Computed values

Fe2NaO4 [P-1, #2] by r2SCAN+U -> calculated direct gap E_g^dir 1.15 eV
(H3O)Cs3(SO4)2·H2O [P1, #1] by DFT (r2SCAN) -> mass density 3.27 g cm⁻³, signed distance to the hull of all other phases (positive above) 17 meV/atom, E_coh 4.00 eV atom⁻¹
Cr3LuSe6 [R-3, #148] by r2SCAN+rVV10 -> mass density 6.12 g cm⁻³, signed distance to the hull of all other phases (positive above) 36 meV/atom, E_coh 4.32 eV atom⁻¹
ordered K0.2Na0.8F [I4/mmm, #139] by r2SCAN+U -> E_f -2.90 eV atom⁻¹